## Ir(111), with a quarter layer of O in fcc hollows (2×2), C atom (in C6H15O3Si; bonded to 3 H and C; 2.7 Å above the adsorbate-free surface's top heavy atom) of reacted Si(OEt)4 (split into C6H15O3Si (on Ir and O) and C2H5O (on Ir)), coverage 0.98 per nm²
r²SCAN on r²SCAN+rVV10 geometries results
remark: other products may be lower
C Bader charge (ground state): -0.01 e
C Bader charge (core-hole state, incl. hole charge): -1.12 e
Bader electron gain ΔN of the adsorbate in response to core ionization (overestimates the transferred charge): 0.35

## bare Si(100) p(2×2) surface with tilted dimers, intact adsorbed NH3, adsorption density 0.85 nm⁻²
r²SCAN on r²SCAN+rVV10 geometries results
adsorbate-induced vacuum level shift relative to the adsorbate-free surface: -0.85 eV